crystal  symmetry  theory  result
Ni2CuZn5  I4/mmm  r2SCAN meta-GGA  spectral position of the reflectivity minimum 610 nm; reflectance at the dip 38 %
NbV6W  Amm2  r2SCAN meta-GGA  magnetic moment 0.00 Bohr magnetons per atom
intermetallic Ca₃Ga₉Al₂  No. 71  r2SCAN meta-GGA  Re εr at 633 nm wavelength -2.6; ε2 at 633 nm 32
intermetallic Mg₈NiIn₂  No. 71  r2SCAN meta-GGA  ⟨q_Bader⟩(Mg) 1.38 e; ⟨q_Bader⟩(Ni) -4.84 e; ⟨q_Bader⟩(In) -3.10 e